Calculated properties

* WZnCaO$_5$ (#12): r2SCANh magnetic moment 0.00 Bohr magnetons per atom
* MoTa$_3$PtBi$_{11}$O$_{28}$ (#1): r²SCAN magnetic moment 0.00 Bohr magnetons per atom
* AsS$_3$ (#199): r2SCAN+rVV10 magnetic moment 0.00 Bohr magnetons per atom
* Pd$_2$NiSi$_6$ (#164): r²SCAN magnetic moment 0.00 Bohr magnetons per atom
* InZnMg$_3$SbTe$_4$ (#8): HSE magnetic moment 0.00 Bohr magnetons per atom
* Cs4Ta2Ni3Zn2As7 (P-4m2): r2SCAN+rVV10 magnetic moment 0.00 Bohr magnetons per atom
* Ni7Ga16CrS32 (C2/m): r2SCAN+rVV10 (remark: the magnetic order is undecided) magnetic moment 0.00 Bohr magnetons per atom
* Si$_{24}$O$_{50}$ (#119): r²SCAN (remark: the magnetic order is undecided) magnetic moment 0.01 Bohr magnetons per atom